Relaxed structures from a DFT study of Ir(CH2CHCH2)3 adsorbed on Ir(111) precovered with 5.0 O per nm²

They can include metastable forms and reference structures, such as a clean host or a free molecule. Learned potentials proposed many of the starting structures, and made any amorphous part.

A slab (C9H15Ir151O8), relaxed in rev-vdW-DF2 with the first 100 atoms held:
183
Lattice="13.643 0 0 -6.8215 11.8152 0 0 0 32.5" pbc="T T F"
Ir 1.364 0.788 6
Ir 4.093 0.788 6
Ir 6.821 0.788 6
Ir 9.55 0.788 6
Ir 12.279 0.788 6
Ir 0 3.151 6
Ir 2.729 3.151 6
Ir 5.457 3.151 6
Ir 8.186 3.151 6
Ir 10.914 3.151 6
Ir -1.364 5.514 6
Ir 1.364 5.514 6
Ir 4.093 5.514 6
Ir 6.822 5.514 6
Ir 9.55 5.514 6
Ir -2.729 7.877 6
Ir 0 7.877 6
Ir 2.729 7.877 6
Ir 5.457 7.877 6
Ir 8.186 7.877 6
Ir -4.093 10.24 6
Ir -1.364 10.24 6
Ir 1.364 10.24 6
Ir 4.093 10.24 6
Ir 6.822 10.24 6
Ir 0 0 8.228
Ir 2.729 0 8.228
Ir 5.457 0 8.228
Ir 8.186 0 8.228
Ir 10.914 0 8.228
Ir -1.364 2.363 8.228
Ir 1.364 2.363 8.228
Ir 4.093 2.363 8.228
Ir 6.822 2.363 8.228
Ir 9.55 2.363 8.228
Ir -2.729 4.726 8.228
Ir 0 4.726 8.228
Ir 2.729 4.726 8.228
Ir 5.457 4.726 8.228
Ir 8.186 4.726 8.228
Ir -4.093 7.089 8.228
Ir -1.364 7.089 8.228
Ir 1.364 7.089 8.228
Ir 4.093 7.089 8.228
Ir 6.821 7.089 8.228
Ir -5.457 9.452 8.228
Ir -2.729 9.452 8.228
Ir 0 9.452 8.228
Ir 2.729 9.452 8.228
Ir 5.457 9.452 8.228
Ir 0 1.575 10.456
Ir 2.729 1.575 10.456
Ir 5.457 1.575 10.456
Ir 8.186 1.575 10.456
Ir 10.914 1.575 10.456
Ir -1.364 3.938 10.456
Ir 1.364 3.938 10.456
Ir 4.093 3.938 10.456
Ir 6.822 3.938 10.456
Ir 9.55 3.938 10.456
Ir -2.729 6.301 10.456
Ir 0 6.301 10.456
Ir 2.729 6.301 10.456
Ir 5.457 6.301 10.456
Ir 8.186 6.301 10.456
Ir -4.093 8.665 10.456
Ir -1.364 8.665 10.456
Ir 1.364 8.665 10.456
Ir 4.093 8.665 10.456
Ir 6.821 8.665 10.456
Ir -5.457 11.027 10.456
Ir -2.729 11.027 10.456
Ir 0 11.027 10.456
Ir 2.729 11.027 10.456
Ir 5.457 11.027 10.456
Ir 1.364 0.788 12.684
Ir 4.093 0.788 12.684
Ir 6.821 0.788 12.684
Ir 9.55 0.788 12.684
Ir 12.279 0.788 12.684
Ir 0 3.151 12.684
Ir 2.729 3.151 12.684
Ir 5.457 3.151 12.684
Ir 8.186 3.151 12.684
Ir 10.914 3.151 12.684
Ir -1.364 5.514 12.684
Ir 1.364 5.514 12.684
Ir 4.093 5.514 12.684
Ir 6.822 5.514 12.684
Ir 9.55 5.514 12.684
Ir -2.729 7.877 12.684
Ir 0 7.877 12.684
Ir 2.729 7.877 12.684
Ir 5.457 7.877 12.684
Ir 8.186 7.877 12.684
Ir -4.093 10.24 12.684
Ir -1.364 10.24 12.684
Ir 1.364 10.24 12.684
Ir 4.093 10.24 12.684
Ir 6.822 10.24 12.684
Ir 0.016 0.006 14.919
Ir 5.442 0.01 14.929
Ir 1.364 2.368 14.882
Ir 4.104 2.363 14.913
Ir 6.836 2.357 14.908
Ir 9.542 2.368 14.923
Ir 12.265 2.355 14.909
Ir -2.722 4.718 14.905
Ir 0.008 4.745 14.902
Ir 2.733 4.717 14.927
Ir 5.456 4.745 14.9
Ir 8.17 4.724 14.904
Ir -4.094 7.103 14.901
Ir -1.375 7.081 14.898
Ir 1.375 7.093 14.892
Ir 4.092 7.077 14.912
Ir 6.833 7.096 14.923
Ir -2.71 9.444 14.907
Ir 5.449 9.437 14.89
Ir 8.184 9.447 14.871
Ir 0.002 9.471 14.897
Ir 2.73 9.452 14.933
Ir -4.108 11.805 14.905
Ir 1.367 11.813 14.874
Ir 4.106 11.802 14.907
Ir -0.012 1.587 17.124
Ir 2.724 1.575 17.078
Ir 10.908 1.574 17.098
Ir -1.349 3.95 17.12
Ir 1.384 3.955 17.129
Ir 4.052 3.951 17.121
Ir 6.815 3.96 17.125
Ir 9.544 3.953 17.122
Ir -2.739 6.303 17.114
Ir -0.016 6.32 17.113
Ir 2.73 6.27 17.139
Ir 8.172 6.338 17.126
Ir 5.487 6.353 17.138
Ir 6.826 8.642 17.127
Ir -4.062 8.66 17.128
Ir -1.345 8.656 17.106
Ir 1.366 8.725 17.114
Ir 4.04 8.658 17.102
Ir -2.741 11.019 17.105
Ir -0.03 11.024 17.114
Ir 2.758 10.992 17.141
Ir 5.478 11.032 17.1
Ir 5.391 1.563 17.19
Ir 8.22 1.628 17.218
Ir -5.472 11.101 17.225
O 6.809 0.738 18.444
O 9.632 0.732 18.469
O 0.007 3.167 18.451
O 5.423 3.24 18.451
O 9.533 5.53 18.451
O 0.016 7.89 18.458
O -4.048 10.216 18.454
O 6.751 10.187 18.465
H 4.111 8.363 19.055
C 2.843 6.528 19.286
C 5.353 6.546 19.272
C 4.094 7.292 19.52
H 1.91 7.035 19.568
H 6.256 7.064 19.621
H 2.89 5.521 19.725
H 5.316 5.521 19.671
H 2.381 9.641 19.81
H 4.8 10.268 20.168
C 2.801 9.731 20.818
C 4.15 10.093 21.032
Ir 3.81 7.993 21.551
H 1.167 8.694 21.818
H 4.093 5.196 22.048
C 2.124 9.2 21.971
H 4.459 10.581 21.958
H 5.637 6.177 22.265
C 4.547 6.137 22.366
H 2.225 9.708 22.936
C 3.917 6.917 23.386
C 4.45 8.218 23.619
H 5.529 8.392 23.562
H 2.955 6.623 23.814
H 3.909 8.898 24.282
